- low-density a-InGaZnO4 (ρ = 5.53 g/cm³), O atom (bonded to 1 In and 2 Ga; 3.27 Å from the defect) at interstitial H (charge -1; as a hydroxyl; nearest metals Zn at 2.3 Å, In at 2.5 Å, In at 2.6 Å, In at 3.0 Å and Ga at 3.5 Å): r²SCAN (remark: such values missed their lab check; a learned potential made the glass; metals trap two of the electrons, and in HSE06 such forms are almost never as stable as charge +1; includes a lasting rearrangement of the glass) ¹⁷O quadrupolar coupling constant C_Q 5.77 MHz, EFG asymmetry parameter η 0.35